Calculated properties

compound & space group & theory & result \\
\hline
Sn$_{2}$CuNi & #51 & DFT-r2SCAN & DOS(E$_{F}$) (with SOC) 0.43 per eV per atom \\
TiCrPtO$_{6}$ & #102 & DFT-r2SCAN & DOS(E$_{F}$) (with SOC) 0.03 per eV per atom; cohesive energy E$_{c}$ including the spin-orbit interaction 5.40 eV atom⁻¹ \\
Th4AmO10 & I4/mmm & DFT-r2SCAN & DOS(E$_{F}$) (with SOC) 0.14 per eV per atom \\
Pd$_{2}$Ti$_{2}$Hf & #139 & DFT-r2SCAN & DOS(E$_{F}$) (with SOC) 0.63 per eV per atom \\